DFT results

Crystal; Symmetry; Theory; D_calc [g/cm3]; Decomposition energy ΔEd (compound minus competing phases) [meV/atom]; Density of states at the Fermi level [per eV per atom]
ErMgAg; P-62m; DFT (r2SCAN); 7.29; -30; 0.74